compound	symmetry	case	functional	mean Ni 2p3/2 core-level binding energy from core-hole calculations [eV]	ΔE$_{B}$ of Ni 2p3/2 (max − min over sites) [eV]
NiLa$_{4}$N$_{4}$	I4/mmm, #139	element: Ni	r²SCAN, with a core hole	852.06	0.00